an O vacancy with added 2 H near the interface of amorphous Al2O3 on bixbyite In2O3(001), 0.1 Å into the amorphous Al2O3 from interface 1 by TASK (remark: one site in one model; one charge is only metastable; the passivant doesn't stay bonded at the defect; the defect moves or rebonds away from this site; includes a wider rearrangement of the stack; an unsure charge correction; the same calculation in HSE06 missed its lab check) → E(+4/+3) − EV in bixbyite In₂O₃ 2.70 eV